| formula | space group | case | theory | result | observed |
|---|---|---|---|---|---|
| Ge₂BiSc₃Te₈ | Pm, #6 | uniaxial strain ε = +1% along [010] | r2SCAN+rVV10 | cell parameter a 7.192 Å; b-axis length 4.176 Å; lattice constant c 14.46 Å; mass density 5.859 g cm⁻³; mean nearest-neighbor separation 2.879 Å; shortest center-to-vertex distance in the Te coordination polyhedron 2.793 Å | - |
| SnInCu | P4mm, #99 | at 4 GPa | DFT (PBEsol) | cell parameter a 3.126 Å; lattice constant c 11.79 Å; mass density 8.563 g cm⁻³; mean nearest-neighbor separation 2.842 Å; shortest center-to-vertex distance in the Cu coordination polyhedron 2.762 Å; longest center-to-vertex distance in the Cu coordination polyhedron 3.564 Å | - |
| Ir₃B₂ | Imma, #74 | uniaxial strain ε = -0.5% along [001] | r2SCAN meta-GGA | cell parameter a 2.844 Å; b-axis length 5.728 Å; lattice constant c 14.44 Å; mass density 16.89 g cm⁻³; mean nearest-neighbor separation 2.113 Å; shortest center-to-vertex distance in the Ir coordination polyhedron 2.065 Å | - |
| Co4Ni3Ga | I4/mmm | -1% biaxial strain in the (001) plane | DFT (PBEsol) | cell parameter a 3.420 Å; lattice constant c 14.48 Å; mass density 9.441 g cm⁻³; mean nearest-neighbor separation 2.419 Å; shortest center-to-vertex distance in the Co coordination polyhedron 2.418 Å; longest center-to-vertex distance in the Co coordination polyhedron 2.531 Å | - |
| VReS4 | Cm | at 4 GPa | r2SCAN+D3(BJ) | cell parameter a 12.11 Å; b-axis length 3.129 Å; lattice constant c 5.579 Å; mass density 6.332 g cm⁻³; mean nearest-neighbor separation 2.331 Å; average S-site bond length (3 nearest neighbors) 2.359 Å | - |
| Sb₂Ga₂SSe₅ | Cm, #8 | - | HSE06+D3 | cell parameter a 19.99 Å; b-axis length 3.724 Å; lattice constant c 6.884 Å; mass density 5.483 g cm⁻³; mean nearest-neighbor separation 2.576 Å; β angle of the conventional unit cell 106.8 deg | - |
| Zr2Hf2S7Se | Cm | at 8 GPa | HSE06 hybrid DFT | cell parameter a 12.16 Å; b-axis length 7.092 Å; lattice constant c 7.013 Å; mass density 5.643 g cm⁻³; mean nearest-neighbor separation 2.509 Å; shortest center-to-vertex distance in the Hf coordination polyhedron 2.492 Å | - |
| HgCuAgSiSe₄ | I-4, #82 | - | HSE06 hybrid DFT | cell parameter a 5.831 Å; lattice constant c 11.44 Å; mass density 6.115 g cm⁻³; mean nearest-neighbor separation 2.406 Å | - |
| Pd₆InTe | P4/mmm, #123 | uniaxial strain ε = +1% along [110] | r2SCAN meta-GGA | cell parameter a 4.034 Å; lattice constant c 8.036 Å; mass density 11.19 g cm⁻³; mean nearest-neighbor separation 2.833 Å; shortest center-to-vertex distance in the Pd coordination polyhedron 2.832 Å; longest center-to-vertex distance in the Pd coordination polyhedron 2.869 Å | - |
| GaSb | Pa-3, #205 | - | r2SCAN meta-GGA | cell parameter a 7.513 Å; mass density 5.997 g cm⁻³; mean nearest-neighbor separation 2.630 Å; shortest center-to-vertex distance in the Ga coordination polyhedron 2.630 Å; longest center-to-vertex distance in the Ga coordination polyhedron 2.709 Å | GaSb (F-43m): density 5.61 g/cm³ (300 K) |
| Ti2Ni7 | C2/m | - | DFT (PBEsol) | cell parameter a 4.473 Å; b-axis length 7.952 Å; lattice constant c 6.066 Å; mass density 8.140 g cm⁻³; mean nearest-neighbor separation 2.358 Å; β angle of the conventional unit cell 106.7 deg | - |
| Ti3Ru | Fm-3m | - | r2SCAN meta-GGA | cell parameter a 6.318 Å; mass density 6.443 g cm⁻³; mean nearest-neighbor separation 2.736 Å; shortest center-to-vertex distance in the Ti coordination polyhedron 2.736 Å; longest center-to-vertex distance in the Ti coordination polyhedron 2.736 Å | - |